{"formula": "HfTaSi", "sg": "Ima2", "xc": "DFT-HSE06", "remark": "doubtful: it includes the strain energy of another functional's geometry", "energy relative to the P4/nmm phase [meV/atom]": 18.17}
{"formula": "Al2Ga2Cd3ZnCa2", "sg": "C2", "xc": "DFT (LDA)", "remark": "doubtful: it includes the strain energy of another functional's geometry", "mixing energy relative to CaZn2GaAl and CaCd2GaAl in the Imm2 structure [meV/atom]": 6.956}
{"formula": "BaCa2Ta2O8", "sg": "R3m", "xc": "WC", "enthalpy of formation [eV/atom]": -3.05}
{"formula": "CoLaSi", "sg": "P4/nmm", "xc": "DFT-r2SCAN", "remark": "without LO-TO splitting", "highest Γ-point phonon frequency [1/cm]": 351}
{"formula": "YCuTe2O8", "sg": "P-1", "xc": "DFT-r2SCAN", "volume per atom [Å³/atom]": 12.9}
{"formula": "ZrTiSnS6", "sg": "P3m1", "case": "+2% uniaxial strain along [11-20], other dimensions held", "xc": "PET-OMAD-S+D3(BJ) (machine-learned potential)", "ΔE vs. the undeformed cell [meV/atom]": 3.388, "uniaxial tensile stress (negative in compression) [GPa]": 2.703}
{"formula": "fluorite-type PtSn2", "sg": "Fm-3m", "xc": "PET-OMAD-S (machine-learned potential)", "remark": "without LO-TO splitting", "highest Γ-point phonon frequency [1/cm]": 142}
{"formula": "SnRhV", "sg": "F-43m", "xc": "B1WC", "theoretical smallest valence-to-conduction band gap at the same k-point [eV]": 1.704}
{"formula": "GaAgBa", "sg": "P4/nmm", "xc": "DFT-PBEsol", "enthalpy of formation [eV/atom]": -0.31}
{"formula": "Ag2RhSc", "sg": "I4/mmm", "xc": "PET-OMat-S (machine-learned potential)", "volume per atom [Å³/atom]": 17.1}
{"formula": "HfScYMgO6", "sg": "R3", "xc": "r2SCAN+rVV10", "volume per atom [Å³/atom]": 12.0}
{"formula": "Bi3InSb4O12", "sg": "P1", "xc": "DFT-PBEsol", "bulk modulus K [GPa]": 25}
{"formula": "AlIn3S6", "sg": "Cm", "case": "P = 6 GPa", "xc": "PET-OMat-S+D3(BJ) (machine-learned potential)", "remark": "without LO-TO splitting", "highest Γ-point phonon frequency [1/cm]": 550}
{"formula": "Ba4P2O", "sg": "Cmce", "case": "+1% biaxial strain in the (001) plane, other dimensions held", "xc": "optB88-vdW", "ΔE vs. the undeformed cell [meV/atom]": 1.919, "average of the two in-plane principal stresses (tension taken as positive) [GPa]": 0.925}
{"formula": "In2GaAlP4", "sg": "Cm", "case": "-3.6% biaxial strain in the (100) plane", "experiment": "unstrained Al0.25Ga0.25In0.5P (alloy, F-43m): band gap = 2.25 eV (disordered alloy, at direct-indirect crossover composition)", "xc": "DFT-r2SCAN", "theoretical energy band gap [eV]": 1.25}
{"formula": "GaWS4", "sg": "C2/m", "xc": "SevenNet-0 (machine-learned potential)", "Debye temperature from elastic wave velocities [K]": 282.8}